Simulation summary

| formula | system | method | remark | result |
|---|---|---|---|---|
| α-cristobalite SiO2(101) with 4.9 single silanols per nm² | surface O atom (bonded to H and Si, and to Hf of the adsorbate; level with the adsorbate-free surface's top heavy atom) beside the adsorbed product of the step O-Hf(OMe)3* → O-HfH(OMe)2* + H2C=O (earlier: Hf(OMe)4 monomer binds at O-H and loses OMe as MeOH), coverage 0.61 per nm² | r²SCAN+rVV10 | the product may have lower forms | oxygen–hydrogen bond length 0.97 angstrom; oxygen–silicon bond length 1.67 angstrom; surface–adsorbate O–Hf bond length 2.33 angstrom |
| hydroxylated α-Al$_2$O$_3$(0001) slab carrying 15.3 bridging OH groups per square nanometer of surface | surface O atom (bonded to H and Al, and to Mo of the adsorbate; donating an H bond to O; 0.5 Å above the adsorbate-free surface's top heavy atom) beside intact adsorbed MoF6, adsorption density 0.73 nm⁻² | r²SCAN+rVV10 | a bond of the surface opens | oxygen–hydrogen bond length 1.05 angstrom; oxygen–aluminum bond length 2.03 angstrom; surface–adsorbate O–Mo bond length 1.95 angstrom; H···O distance of the donated hydrogen bond 1.53 angstrom |
| hydroxylated ($\bar{1}$11) surface of monoclinic HfO$_2$ with 2.3 terminal and 2.3 bridging OH groups per nm² | O atom (bonded to H and S; donating an H bond to O) of intact adsorbed MeSO3H, adsorption density 0.76 nm⁻² | r²SCAN+rVV10 | at best metastable, as a reacted form is lower | oxygen–hydrogen bond length 0.99 angstrom; oxygen–sulfur bond length 1.56 angstrom; H···O distance of the donated hydrogen bond 2.08 angstrom; vertical position with respect to the top non-H surface atom prior to adsorption 1.5 angstrom |